Calculated properties

[r2SCAN+rVV10 shifted to the HSE06 gap] Ag2MgSnSe4 (I-4): refractive index perpendicular to the c axis at 589 nm = 2.99, n (E ∥ c, λ = 589 nm) = 2.89